Calculated properties

Q: What does r2SCAN meta-GGA give for Cr substituting for Fe (next to 3 Fe and 5 Si) in trigonal diiron silicide (P-3m1) (1 in 24) (remark: doubtful)?
A: The density of electronic states g(E) within roughly 0.4 eV on either side of the Fermi level is 0.450 states/eV per atom, the electron spin polarization in an energy window around EF is 41.22 %, the M_tot per cell is 22.05 μB and the maximum spin magnetic moment on a single atom is 2.781 μB.